Formula, Space group, System, Method, Remark, Result
Ti3Pd4Si4, "Immm, No. 71", -, HSE12, -, density of states within about 0.4 eV of the Fermi level 0.227 states/eV per atom
SrCaFePbO6, "F-43m, No. 216", -, LAK, doubtful: it includes the strain energy of another functional's geometry, formation energy -2.01 eV per atom
Mn5Au7, "C2/m, No. 12", -, MACE-MPA-0 (machine-learned potential), -, lowest optical phonon at the zone centre (negative if imaginary) 44.02 cm⁻¹
CsRbIrCl4Br2, "I-4m2, No. 119", "(001) in-plane biaxial strain of +3.6%, no out-of-plane cell relaxation", MACE-MPA-0 (machine-learned potential), -, "energy relative to the unstrained cell 5.834 meV/atom; mean in-plane stress, positive in tension 0.728 GPa"
Co4Pt5Cu, "P4/mmm, No. 123", -, DFT-r2SCAN, -, formation energy -0.16 eV per atom
LaYAg3Zn, "Cm, No. 8", -, WC, doubtful: it includes the strain energy of another functional's geometry, formation energy -0.32 eV per atom
vacancy-ordered double perovskite Rb2SeBr6, Fm-3m, +2.4% uniaxial strain along [111], DD-r²SCANH, -, calculated smallest direct gap 3.653 eV
LaAlS3, "R-3c, No. 167", uniaxial strain ∥ [1-100]: -3%, DFT-HSE06, -, "energy relative to the unstrained cell 3.540 meV/atom; uniaxial stress, positive in tension -2.278 GPa"
SnSi5N8, "Pm, No. 6", under +4.5% shear between [010] and [001], DD-RSH-CAM, -, median energy of the optical transitions 12.02 eV
FeCo2Ni, "I4/mmm, No. 139", -, DFT-PBEsol, -, density of states within about 0.2 eV of the Fermi level 0.977 states/eV per atom; mean Fermi velocity 3.097 10⁵ m/s; spin polarisation near the Fermi level -64.45 %; largest spin moment on one atom 2.506 μB; magnetocrystalline anisotropy (positive for an easy axis) 0.005 meV/atom; magnetocrystalline anisotropy per volume (positive for an easy axis) 0.069 MJ/m³
CaGa2Se2Te2, "Cccm, No. 66", "(001) biaxial strain, ε = +1.2%", DFT-r2SCAN, -, calculated band gap 1.28 eV
Ni6PtPd, "Cm, No. 8", -, EAM (force field), -, volume 11.7 Å³ per atom
Ta3NbW2Ru2, Pmm2, -, r²SCAN+rVV10, -, formation energy -0.30 eV per atom
Y2Ni2CGe2, "C2/m, No. 12", -, DFT-r2SCAN, -, density of states within about 0.2 eV of the Fermi level 0.599 states/eV per atom
Ni4SnSb, P4mm, -, DFT-r2SCAN, -, bulk modulus 147 GPa
Cr6AlP, "Pm-3, No. 200", -, DFT-HSE06, -, Poisson's ratio (Hill average) 0.252; longitudinal speed of sound in a polycrystal 8.378 km/s; transverse speed of sound in a polycrystal 4.822 km/s; elastic Debye temperature 715.3 K
HfFeIr6, "Fm-3m, No. 225", -, DFT-PBEsol, not the ground state, formation energy -0.35 eV per atom
Cu2Ag, "C2/m, No. 12", -, DFT-r2SCAN, -, shortest distance from Ag to another atom 2.690 Å
Mo8Cr, "I4/mmm, No. 139", -, DFT-r2SCAN, -, lattice constant a 9.357 Å; lattice constant c 3.125 Å; density 9.950 g/cm³; mean distance to the nearest neighbour 2.679 Å; shortest distance from Mo to its first shell of neighbours 2.669 Å; longest distance from Mo to its first shell of neighbours 3.148 Å
Ta2Cr3Ru, R-3m, -, DFT-HSE06, doubtful: it includes the strain energy of another functional's geometry, formation energy 0.43 eV per atom
Ru4NiAl5, "C2/m, No. 12", uniaxial strain ∥ [010]: +3%, DFT-r2SCAN, -, lattice constant a 12.48 Å; lattice constant b 4.314 Å; lattice constant c 5.089 Å; density 7.533 g/cm³; mean distance to the nearest neighbour 2.523 Å; shortest distance from Al to its first shell of neighbours 2.512 Å
GaAl4N2P3, "R3m, No. 160", "(10-10) biaxial strain, ε = -1.6%", PET-MAD-S 1.6 (machine-learned potential), -, volume 16.0 Å³ per atom
Hg4Se3S, "P-1, No. 2", -, r²SCAN+D3(BJ), -, formation energy -0.21 eV per atom
Co5RhPt2, "P3m1, No. 156", -, DFT-PBEsol, -, magnetic moment 1.22 μB per atom